DFT results

Task: estimate the r²SCAN result for Zr2FeP2 (C2/m).
Answer: plasma energy 1.41 eV, square root of the mean-square Fermi velocity 2.52 ×10⁵ m/s, ρ0 × λ 66.1 ×10⁻¹⁶ Ω m², ħω_p,min 1.26 eV, largest principal plasma frequency 1.58 eV and ρλ along the most favorable axis 53.3 ×10⁻¹⁶ Ω m²

Q: What does r²SCAN give for La5ON4 (Immm)?
A: The plasma energy is 3.35 eV, the square root of the mean-square Fermi velocity is 6.71 ×10⁵ m/s, the ρ0 × λ is 30.0 ×10⁻¹⁶ Ω m², the ħω_p,min is 2.92 eV, the largest principal plasma frequency is 3.60 eV and the ρλ along the most favorable axis is 25.5 ×10⁻¹⁶ Ω m².

Q: What does r²SCAN give for Zr3TiC2Se2 (P3m1)?
A: The plasma energy is 2.51 eV, the square root of the mean-square Fermi velocity is 4.41 ×10⁵ m/s, the ρ0 × λ is 40.0 ×10⁻¹⁶ Ω m², the ħω_p,min is 1.96 eV, the largest principal plasma frequency is 2.75 eV and the ρλ along the most favorable axis is 33.8 ×10⁻¹⁶ Ω m².

Task: estimate the r²SCAN result for TaNb2Mn (P4/mmm).
Answer: plasma energy 5.19 eV, square root of the mean-square Fermi velocity 3.91 ×10⁵ m/s, ρ0 × λ 8.02 ×10⁻¹⁶ Ω m², ħω_p,min 3.59 eV, largest principal plasma frequency 5.82 eV and ρλ along the most favorable axis 6.44 ×10⁻¹⁶ Ω m²

Task: estimate the r²SCAN result for Mn2Pd3Cu2 (C2/m).
Answer: plasma energy 4.04 eV, square root of the mean-square Fermi velocity 4.80 ×10⁵ m/s, ρ0 × λ 16.3 ×10⁻¹⁶ Ω m², ħω_p,min 3.35 eV, largest principal plasma frequency 4.49 eV and ρλ along the most favorable axis 12.1 ×10⁻¹⁶ Ω m²

Task: estimate the r²SCAN result for HfZr3Nb8 (R3m).
Answer: plasma energy 4.03 eV, square root of the mean-square Fermi velocity 2.66 ×10⁵ m/s, ρ0 × λ 8.91 ×10⁻¹⁶ Ω m², ħω_p,min 3.85 eV, largest principal plasma frequency 4.12 eV and ρλ along the most favorable axis 8.57 ×10⁻¹⁶ Ω m²

Task: estimate the r²SCAN result for Pt3Zn (Cmmm).
Answer: plasma energy 7.03 eV, square root of the mean-square Fermi velocity 6.32 ×10⁵ m/s, ρ0 × λ 6.72 ×10⁻¹⁶ Ω m², ħω_p,min 6.30 eV, largest principal plasma frequency 8.04 eV and ρλ along the most favorable axis 5.00 ×10⁻¹⁶ Ω m²

Q: What does r²SCAN give for ErMn2Si2 (I4/mmm)?
A: The plasma energy is 3.37 eV, the square root of the mean-square Fermi velocity is 4.30 ×10⁵ m/s, the ρ0 × λ is 18.9 ×10⁻¹⁶ Ω m², the ħω_p,min is 3.25 eV, the largest principal plasma frequency is 3.60 eV and the ρλ along the most favorable axis is 17.7 ×10⁻¹⁶ Ω m².

Q: What does r²SCAN give for ScAu2Ga (P63/mmc)?
A: The plasma energy is 4.41 eV, the square root of the mean-square Fermi velocity is 5.05 ×10⁵ m/s, the ρ0 × λ is 14.4 ×10⁻¹⁶ Ω m², the ħω_p,min is 3.38 eV, the largest principal plasma frequency is 4.84 eV and the ρλ along the most favorable axis is 13.0 ×10⁻¹⁶ Ω m².

Task: estimate the r²SCAN result for Sc3RhInGa2Ge2 (Amm2).
Answer: plasma energy 2.67 eV, square root of the mean-square Fermi velocity 4.17 ×10⁵ m/s, ρ0 × λ 29.9 ×10⁻¹⁶ Ω m², ħω_p,min 2.63 eV, largest principal plasma frequency 2.75 eV and ρλ along the most favorable axis 24.4 ×10⁻¹⁶ Ω m²

Q: What does r²SCAN give for TaMnSi (Pnma)?
A: The plasma energy is 2.20 eV, the square root of the mean-square Fermi velocity is 3.24 ×10⁵ m/s, the ρ0 × λ is 35.3 ×10⁻¹⁶ Ω m², the ħω_p,min is 2.09 eV, the largest principal plasma frequency is 2.30 eV and the ρλ along the most favorable axis is 31.9 ×10⁻¹⁶ Ω m².

Task: estimate the r²SCAN result for ScMn3C2 (Amm2).
Answer: plasma energy 2.97 eV, square root of the mean-square Fermi velocity 2.75 ×10⁵ m/s, ρ0 × λ 15.8 ×10⁻¹⁶ Ω m², ħω_p,min 2.40 eV, largest principal plasma frequency 3.35 eV and ρλ along the most favorable axis 13.0 ×10⁻¹⁶ Ω m²

Task: estimate the r²SCAN result for TiTa2Ir (Ama2).
Answer: plasma energy 3.99 eV, square root of the mean-square Fermi velocity 4.02 ×10⁵ m/s, ρ0 × λ 13.1 ×10⁻¹⁶ Ω m², ħω_p,min 3.75 eV, largest principal plasma frequency 4.17 eV and ρλ along the most favorable axis 12.1 ×10⁻¹⁶ Ω m²

Q: What does r²SCAN give for Ti5In (Cmmm)?
A: The plasma energy is 1.73 eV, the square root of the mean-square Fermi velocity is 1.56 ×10⁵ m/s, the ρ0 × λ is 28.5 ×10⁻¹⁶ Ω m², the ħω_p,min is 1.51 eV, the largest principal plasma frequency is 2.04 eV and the ρλ along the most favorable axis is 19.7 ×10⁻¹⁶ Ω m².

Q: What does r²SCAN give for Mg2Zr3NiIr2Al (Amm2)?
A: The plasma energy is 3.33 eV, the square root of the mean-square Fermi velocity is 3.38 ×10⁵ m/s, the ρ0 × λ is 16.7 ×10⁻¹⁶ Ω m², the ħω_p,min is 2.23 eV, the largest principal plasma frequency is 4.45 eV and the ρλ along the most favorable axis is 10.6 ×10⁻¹⁶ Ω m².

Task: estimate the r²SCAN result for La5Co2Al3 (Cmcm).
Answer: plasma energy 1.79 eV, square root of the mean-square Fermi velocity 1.94 ×10⁵ m/s, ρ0 × λ 31.9 ×10⁻¹⁶ Ω m², ħω_p,min 1.58 eV, largest principal plasma frequency 2.01 eV and ρλ along the most favorable axis 26.0 ×10⁻¹⁶ Ω m²

Q: What does r²SCAN give for Ni3Sb2Se2 (C2/m)?
A: The plasma energy is 3.53 eV, the square root of the mean-square Fermi velocity is 5.17 ×10⁵ m/s, the ρ0 × λ is 22.2 ×10⁻¹⁶ Ω m², the ħω_p,min is 2.87 eV, the largest principal plasma frequency is 4.01 eV and the ρλ along the most favorable axis is 17.6 ×10⁻¹⁶ Ω m².

Task: estimate the r²SCAN result for EuYPb6 (P4/mmm).
Answer: plasma energy 5.46 eV, square root of the mean-square Fermi velocity 7.39 ×10⁵ m/s, ρ0 × λ 13.4 ×10⁻¹⁶ Ω m², ħω_p,min 5.34 eV, largest principal plasma frequency 5.68 eV and ρλ along the most favorable axis 12.5 ×10⁻¹⁶ Ω m²

Q: What does r²SCAN give for YFe (Cmcm)?
A: The plasma energy is 2.33 eV, the square root of the mean-square Fermi velocity is 2.46 ×10⁵ m/s, the ρ0 × λ is 23.7 ×10⁻¹⁶ Ω m², the ħω_p,min is 1.96 eV, the largest principal plasma frequency is 2.87 eV and the ρλ along the most favorable axis is 15.5 ×10⁻¹⁶ Ω m².

Q: What does r²SCAN give for HfTa2Nb3 (P4/mmm)?
A: The plasma energy is 6.39 eV, the square root of the mean-square Fermi velocity is 4.21 ×10⁵ m/s, the ρ0 × λ is 5.56 ×10⁻¹⁶ Ω m², the ħω_p,min is 4.71 eV, the largest principal plasma frequency is 7.08 eV and the ρλ along the most favorable axis is 4.57 ×10⁻¹⁶ Ω m².

Task: estimate the r²SCAN result for SrNi4B (P6/mmm).
Answer: plasma energy 2.67 eV, square root of the mean-square Fermi velocity 2.81 ×10⁵ m/s, ρ0 × λ 21.0 ×10⁻¹⁶ Ω m², ħω_p,min 2.56 eV, largest principal plasma frequency 2.87 eV and ρλ along the most favorable axis 18.3 ×10⁻¹⁶ Ω m²

Task: estimate the r2SCAN+rVV10 result for PdSn4S3 (Pm).
Answer: plasma energy 3.34 eV, square root of the mean-square Fermi velocity 7.98 ×10⁵ m/s, ρ0 × λ 36.8 ×10⁻¹⁶ Ω m², ħω_p,min 0.90 eV, largest principal plasma frequency 4.16 eV and ρλ along the most favorable axis 24.4 ×10⁻¹⁶ Ω m²

Task: estimate the r²SCAN result for Ti4Ni3Rh2 (C2/m).
Answer: plasma energy 2.66 eV, square root of the mean-square Fermi velocity 2.13 ×10⁵ m/s, ρ0 × λ 16.9 ×10⁻¹⁶ Ω m², ħω_p,min 2.33 eV, largest principal plasma frequency 3.09 eV and ρλ along the most favorable axis 12.7 ×10⁻¹⁶ Ω m²

Q: What does r²SCAN give for Ni6Sn2B (Fm-3m)?
A: The plasma energy is 4.86 eV, the square root of the mean-square Fermi velocity is 4.34 ×10⁵ m/s and the ρ0 × λ is 9.36 ×10⁻¹⁶ Ω m².